DFT results

- reaction Cu(C2H4)* → Cu* + C2H4* on Al/Cu-terminated θ-CuAl2(101): rev-vdW-DF2 Cu-C separation at the saddle point for the dissociating bond 3.00 angstrom, absolute value of the transition-state imaginary frequency, frozen slab 69 cm^-1, transition-state net Bader charge of the adsorbate -1.73 e, ZPE difference between transition state and initial state -0.06 eV